| formula | symmetry | case | functional | result |
|---|---|---|---|---|
| roquesite (CuInS2) | - | Zr substitutional on In, site fraction 1/8 | DFT (LDA) | computed HOMO-LUMO gap 0.000 eV |
| La2FeZnO6 | R-3 | - | DFT-r2SCAN | DOS near E_F (about ±0.4 eV) 0.150 states/eV per atom; spin polarisation near the Fermi level 96.69 %; largest local spin magnetic moment μ_spin 3.442 μB |